We ran SevenNet-0 (machine-learned potential) on Bi2S3 [R-3c] (uniaxial strain ε = +1.6% along [0001]) and found that its ΔE vs. the undeformed cell is 0.527 meV/atom and its uniaxial stress (+ tensile, − compressive) is 0.423 GPa. When SrOF [C2/m] is calculated with SevenNet-0 (machine-learned potential), the formation energy per atom is -2.91 eV atom⁻¹.